Calculated properties

Within HSE06 ΔSCF on r2SCAN geometries, the (Al_Ge–S_Ge) defect complex in Ge (at the measured lattice, charge +1, atom: Ge with 3 Ge at 2.43 to 2.46 Å and 1 Al at 2.45 Å, 2.5 Å from the defect) (remark: such values missed their lab check; one k-point can split like atoms by about 0.3 eV) is found to have a Ge 2p BE shift vs. pristine crystal of -0.18 eV.
A Ge atom (bonded to 4 Si at 2.39 to 2.40 Å; 3.8 Å from the defect's centre; 0.7 Å into the Si0.5Ge0.5 from the interface) at a Si vacancy (charge -1; spin moment 1 μB; 3.5 Å into the Si0.5Ge0.5 from the interface) in a stack of Si0.5Ge0.5 grown pseudomorphically on Si(001) was studied in HSE06 ΔSCF (remark: atoms' shifts narrowly missed their lab check; one small model of the interface; the mean of any spin-split line), where its Ge 2p core-level shift (CLS) referenced to the same atom in the defect-free cell equals -0.42 eV.